Computed values

r2SCAN+U predicts that CuF₃ [No. 227] has a formation energy from the elements of -1.55 eV atom⁻¹.
r2SCAN predicts that LiScHf₂S₆ [No. 162] has an elastic shear modulus of 24 GPa and a Young's modulus E of 58 GPa.
r2SCAN predicts that Sc₂Os [No. 227] has a ρ of 8.08 g/cc, a signed distance to the hull of all other phases (positive above) of 122 meV per atom, a crystal binding energy relative to isolated atoms of 5.71 eV atom⁻¹ and a total density of states (TDOS) at EF of 0.61 per eV per atom.
PET-MAD corrected by r2SCAN, by classical dynamics gives Na₇O₂(PO₄) [No. 4] (element: Na, temperature: 600, vacancies: 2) a log₁₀ Dtr of Na (or upper bound) at 600 K for a vacancy fraction of 2% on its sublattice (classical MD, DFT-corrected potential) of -6.26 cm²/s and a base-10 logarithm of the partial ionic conductivity of sodium at 600 K with 2% of Na sites unoccupied (value or upper bound) of -0.75 log₁₀ of S/cm.